Calculated properties

| compound | space group | case | functional | mean outward shift of the defect site's first shell of neighbours [Å] | largest shift of a host atom [Å] |
|---|---|---|---|---|---|
| ZrMnPt₂ | P4/mmm | Pt_{Zr}×, periodic cell with 32 atoms | DFT-r2SCAN | -0.027 | 0.141 |
| Sr2Au4ZnSi3 | P-4m2 | neutral Sr vacancy, 30-atom cell | DFT-r2SCAN | -0.040 | 0.170 |
| ordered Sc₀.₅Al₀.₅N | R3m | V_{Sc}× (site 1 of 2), periodic cell with 32 atoms | DFT-r2SCAN | 0.199 | 0.233 |
| TiSi₄C₅ | Imm2 | V_{Ti}×, periodic cell with 50 atoms | DFT-HSE06 | -0.162 | 0.692 |